First-principles data

At the RPBE on PBEsol geometries level, Mn solute substituting for Ag at the edge dislocation with Burgers vector 1/2⟨110⟩ in Ag (space group Fm$\bar{3}$m, cubic) (b = 1/2⟨110⟩, ξ ∥ ⟨112⟩, (111) glide plane, defect repeated periodically every 9.9 Å along the line) (remark: the same calculation in r2SCAN missed its lab check; only the best place tried, as it's hardly bound or is repelled) shows a defect–dislocation binding energy, positive for attraction of 0.00 eV.

According to LAK on r²SCAN geometries, MgZnO$_2$ (Pmc21) with 12.5% of the Mg sites occupied by Mo (2.6×10²¹ cm⁻³) (ordered alloy, periodic array of neutral dopants, at the undoped r2SCAN lattice, site symmetry 1, no spin-orbit coupling) (remark: not checked against measurements; the host is distorted throughout the cell; another form is close in energy, and other methods may prefer it) has a calculated centroid of the lowest majority-spin in-gap impurity band above the VBM of 1.67 eV, a calculated lower edge of the lowest majority-spin in-gap impurity band relative to the VBM of 1.65 eV, a calculated lowest majority-spin in-gap IB top above the VBM of 1.69 eV, an occupation of the lowest in-gap majority-spin impurity band of 100 %, a localisation on the Mo atom of the lowest majority-spin in-gap impurity band of 75 % and a fraction on the neighbours of Mo of the lowest majority-spin impurity band in the gap of 17 %.